Calculated properties

We ran HSE06 on CsNbWO<sub>6</sub> (No. 9) and found that its calculated least direct gap is 4.74 eV and its density is 5.95 g/cm³.
When Nb<sub>2</sub>In<sub>7</sub>C (No. 166) is calculated with PBEsol, the formation energy is -0.2 eV per atom.
We ran r2SCAN on CsNb(PO<sub>4</sub>)<sub>2</sub> (No. 15) and found that its density is 3.39 g/cm³, its energy above competing phases is -23 meV/atom and its cohesive energy is 5.67 eV/atom.
When Li<sub>3</sub>TiSbO<sub>6</sub> (No. 5) is calculated with HSE06, the calculated least direct gap is 4.83 eV.
We ran HSE06 on trigonal LiNbO<sub>3</sub> and found that its calculated least direct gap is 5.10 eV. When it is measured, the smallest direct gap is 3.8 eV (single crystal, optical absorption).
We ran PBEsol, Reuss's bound at 300 K on Zr<sub>5</sub>Tl<sub>3</sub>Sn (No. 193) and found that its Reuss bulk modulus at 300 K by PBEsol is 100.3 GPa.
We ran PBEsol, with the gap widened to HSE06's on RbInO2 (P63/mmc) (carriers: electrons) and found that its electronic permittivity with the gap widened to HSE06's is 3.7 and its static permittivity with the gap widened to HSE06's is 10.6.
We ran r2SCAN+rVV10 on CsSn<sub>2</sub>I<sub>5</sub> (No. 140) (remark: or more) and found that its electron mass in the heaviest direction is 50 mₑ.
When HfTe<sub>4</sub> (No. 129) is calculated with r2SCAN, the width of the hyperbolic range of photon energy is 0.61 eV, the chroma C* is 3, the lightness L* is 77, the redness a* is -2, the yellowness b* is 2 and the least plasma energy over polarisations is 0.21 eV.
When Zn<sub>3</sub>Te<sub>2</sub>I<sub>2</sub> (No. 115) is calculated with r2SCAN+rVV10, the formation energy is -0.6 eV per atom.
We ran HSE06 on Cs<sub>4</sub>ZrTe<sub>3</sub>Se (No. 62) and found that its calculated band gap is 3.1 eV.
We ran a calculation of effective masses (r2SCAN on HSE06's structure, without spin-orbit coupling) on ZnSnP<sub>2</sub> (No. 26) and found that its hole mass in the lightest direction is 0.46 mₑ, its hole mass in the heaviest direction is 0.97 mₑ, its holes' distance to the next band at their edge is 0.03 eV, its electrons' least distance to the next band, among the states near their edge is 0.04 eV, its holes' least distance to the next band, among the states near their edge is 0.00 eV and its mean mass of the heavier carrier in r2SCAN is 0.62 mₑ.
We ran HSE06 on CsAgPbF6 (P312) and found that its calculated band gap is 3.1 eV.
When ordered Mg<sub>0.5</sub>Zn<sub>0.5</sub>As<sub>2</sub> (No. 22) is calculated with r2SCAN, the electron mass in the lightest direction is 0.17 mₑ, the electron mass in the heaviest direction is 0.28 mₑ, the density-of-states mass of the electrons is 0.22 mₑ, the electrons' distance to the next band at their edge is 0.35 eV, the electrons' least distance to the next band, among the states near their edge is 0.25 eV and the hole mass in the lightest direction is 0.20 mₑ.
We ran r2SCAN on Li<sub>4</sub>Ca<sub>3</sub>(CO<sub>3</sub>)<sub>5</sub> (No. 155) and found that its density is 2.39 g/cm³ and its cohesive energy is 5.66 eV/atom.
When NaLiZnBr4 (Pc) is calculated with r2SCAN+rVV10, the largest coupling of a longitudinal thickness vibration is 14.5 %, the largest longitudinal piezoelectric stress coefficient is 0.37 C/m², the largest transverse coefficient e31,f of a clamped film is 0.41 C/m², the largest harvesting figure e31,f²/ε is 3.3 GPa, the hydrostatic piezoelectric coefficient is 1.0 pC/N and the largest coupling of a shear thickness vibration is 34.3 %.
We ran r2SCAN on LaMoN<sub>3</sub> (No. 161) and found that its electronic permittivity is 11.80, its lowest optical vibration at Γ is 93 cm⁻¹ and its highest vibration at Γ, with the longitudinal shift is 942 cm⁻¹.
When Li<sub>2</sub>MgBi (No. 225) is calculated with r2SCAN+rVV10, the magnetic moment is 0.0 μB per atom.
We ran r2SCAN on CuSi<sub>2</sub>P<sub>3</sub> (No. 9) and found that its volume is 18 Å³ per atom.
We ran a thermal average over PBEsol's bands (fitted to HSE06's, with spin-orbit coupling) on LiZnP (No. 216) (carriers: holes) and found that its holes' conductivity mass on HSE06's bands is 0.443 mₑ.
When alpha-ZnCl<sub>2</sub> (temperature: 300) is calculated with Boltzmann equation in PET-MAD, on a structure that the potential relaxed and DFT didn't, the mean lattice thermal conductivity at 300 K by the Boltzmann equation in a learned potential is 0.86 W/(m K), the lattice thermal conductivity in its best direction at 300 K by the Boltzmann equation in a learned potential is 1.08 W/(m K), the lattice thermal conductivity in its worst direction at 300 K by the Boltzmann equation in a learned potential is 0.75 W/(m K), the ratio of the best direction's lattice thermal conductivity to the worst's at 300 K by the Boltzmann equation in a learned potential is 1.45, the mean lattice thermal conductivity with one isotope of each element at 300 K by the Boltzmann equation in a learned potential is 0.86 W/(m K) and the mean width of the phonons, as a share of their frequency, at 300 K by the Boltzmann equation in a learned potential is 3.7 %.
We ran r2SCAN on Zr<sub>3</sub>Ru<sub>3</sub>SbAs<sub>2</sub> (No. 189) and found that its volume is 17 Å³ per atom.
When Zn<sub>2</sub>Pt<sub>3</sub>O<sub>8</sub> (No. 212) is calculated with r2SCAN, the volume is 12 Å³ per atom.
We ran PBE on LiMgIn<sub>4</sub> (No. 123) (wavelength: 300, thickness: 10) and found that its least plasma energy over polarisations is 7.31 eV, its reflectance at 300 nm is 83 %, its plasmonic quality −ε1/ε2 at 300 nm is 3.33, its lightness L* is 94, its redness a* is 0.00 and its yellowness b* is 1.